Calculated properties

At the GGA-PBE level, orthorhombic Ba3B2N4 (barium nitridoborate) (P212121, No. 19) (remark: doubtful: it includes the strain energy of another functional's geometry) shows a formation energy of -1.01 eV/atom.

At the GGA-PBEsol level, alpha-lithium aluminate (uniaxially strained by -0.5% along [0001]) shows an energy relative to the unstrained cell of 0.119 meV/atom and a uniaxial stress, positive in tension of -1.159 GPa.

According to PET-MAD-S 1.6 (machine-learned potential), monoclinic ScYGaN3 (C2/c, No. 15) (remark: without LO-TO splitting) has a highest zone-center phonon of 650 cm-1.

According to GGA-PBEsol, stannite Ag2ZnSnTe4 (uniaxial [001] strain of -4.5%, laterally clamped) has an energy relative to the unstrained cell of 13.01 meV/atom and a uniaxial stress, positive in tension of -2.957 GPa.